DFT results

According to r2SCAN, an O atom (bonded to 1 In and 2 Ga; 3.58 Å from the defect) at an O vacancy (charge 0; the missing O was bonded to 1 In and 2 Ga; nearest metals Ga at 1.7 Å, In at 1.9 Å, Ga at 2.4 Å, In at 3.3 Å and Ga at 3.4 Å) in amorphous InGaZnO4 (cooled at 3 K/ps) (remark: not checked against measurements; a learned potential made the glass; with the core hole its sign may differ) has an initial-state chemical shift of the O 1s binding energy from its mean in the defect-free film of -0.01 eV and an initial-state oxygen 1s core-electron binding energy minus that of the same atom without the defect of -0.07 eV.